a-HfO2 with 6.7 F/nm², reaction F* + HfCl4 → Cl* + HfFCl3 at a full inhibitor layer of aniline (bound by aniline → aniline*; 3.3 per nm²), 1.19 nm² surface unit cell, gas-phase pressure of 10 Pa; transition-state theory on HSE06-D3(BJ)//r2SCAN+rVV10 (remark: not checked against measurements; from a constrained structure, not a true saddle; one patch of a glass that a learned potential made; the slab has a lower form; the top may be a constrained point on the way into the layer; with estimated vibrations); log10 of net reaction events per site per second at 150 °C, disregarding competing reactions 0.4; log10 of net reaction events per site per second at 250 °C, disregarding competing reactions 0.1; log10 of net reaction events per site per second at 350 °C, disregarding competing reactions 0.0